Computed values

| formula | symmetry | system | theory | remark | result | observed |
|---|---|---|---|---|---|---|
| NbPBr | P-6m2, No. 187 | on the lattice of NbPCl | optB88-vdW | - | density of states within about 0.2 eV of the Fermi level 0.463 states/eV per atom | - |
| Li₂AgP | P6₃/mmc, No. 194 | at 1.5 GPa | r2SCAN meta-GGA | - | density of states within about 0.2 eV of the Fermi level 0.060 states/eV per atom | - |
| Ti₃Co₃Ge₂Si | P-6, No. 174 | +2% biaxial strain in the (0001) plane | rSCAN | - | density of states within about 0.2 eV of the Fermi level 0.837 states/eV per atom | - |
| ordered Hf₀.₅Zr₀.₅C | R-3m, No. 166 | -0.5% biaxial strain in the (0001) plane | DFT (PBEsol) | - | density of states within about 0.2 eV of the Fermi level 0.147 states/eV per atom; energy relative to the unstrained cell 1.061 meV/atom; mean in-plane stress, positive in tension -2.654 GPa | - |
| PrAlSn | I4₁md, No. 109 | - | rSCAN | - | density of states within about 0.2 eV of the Fermi level 1.086 states/eV per atom; spin polarisation near the Fermi level 70.40 %; largest spin moment on one atom 2.138 μB | - |
| LaRu₂Ge₂ | I4/mmm, No. 139 | - | TPSS | - | density of states within about 0.2 eV of the Fermi level 0.475 states/eV per atom | - |
| PtAgSn2 | P-3m1 | - | DFT (PBE) | - | density of states within about 0.2 eV of the Fermi level 0.404 states/eV per atom; mean Fermi velocity 8.439 10⁵ m/s; shear modulus (Hill average) 22.83 GPa; Young's modulus (Hill average) 62.45 GPa; elastic constant C11 101.7 GPa; elastic constant C12 73.28 GPa | - |
| TiWSi | P-62m, No. 189 | - | DFT (PBEsol) | - | density of states within about 0.2 eV of the Fermi level 0.877 states/eV per atom | - |
| beta-RuTa | - | - | optB88-vdW | - | density of states within about 0.2 eV of the Fermi level 1.582 states/eV per atom; mean Fermi velocity 3.417 10⁵ m/s | - |
| L12 Fe₃Al | Pm-3m, No. 221 | - | DFT (PBEsol) | - | density of states within about 0.2 eV of the Fermi level 0.622 states/eV per atom; mean Fermi velocity 2.819 10⁵ m/s; spin polarisation near the Fermi level -13.24 %; largest spin moment on one atom 2.263 μB | Fe3Al (ordered bcc, Fm-3m): ordered moment = 2.14 μB (for Fe, Fe site with eight Fe neighbours) |
| RuCuAl₄ | Cmmm, No. 65 | - | LDA+SOC | - | density of states within about 0.2 eV of the Fermi level 0.314 states/eV per atom | - |
| ordered GaSn₀.₇₅Ge₀.₂₅ | I-42m, No. 121 | on the lattice of Ga4Sn3Pb | RPBE | doubtful | density of states within about 0.2 eV of the Fermi level 0.472 states/eV per atom | - |